Q: What does rev-vdW-DF2 give for substitutional In on one Si site 6.1 Å below the Si-terminated CoSi2(111) surface?
A: The perpendicular height of indium measured from the outermost atoms of the clean surface is -6.01 Å, the In off-centering distance is 0.08 Å, the d_min(In–Co) is 2.45 Å, the d_min(In–Si) is 2.74 Å, the Bader charge on In is 0.48 e and the maximum atomic displacement d_max in the host is 0.24 Å.

Task: estimate the rev-vdW-DF2 result for CHCCHC(ads) → CCHC(ads) + CH(ads) on Rh(111) (remark: this method missed its lab check; a much lower path may exist).
Answer: Ea from the adsorbed reactant 1.31 eV